DFT results

Zr4Sn2CN [P-3m1] was studied in r²SCAN, where its PDOS(E_F) of zirconium 4d orbitals per eV per atom of Zr equals 0.51, its PDOS(E_F) of tin 5s orbitals per eV per atom of Sn equals 0.027, its PDOS(E_F) of tin 5p orbitals per eV per atom of Sn equals 0.23, its PDOS(E_F) of carbon 2p orbitals per eV per atom of C equals 0.055 and its PDOS(E_F) of nitrogen 2p orbitals per eV per atom of N equals 0.078.